DFT results

As1 P1 Rb2 Zn2 [P-6m2] / DFT-r2SCAN / energy of formation: -0.6 eV/atom
PdTaNbS4Se2 [Cm] / DFT-r2SCAN (remark: doubtful: it includes the strain energy of another functional's geometry) / energy of formation: -0.9 eV/atom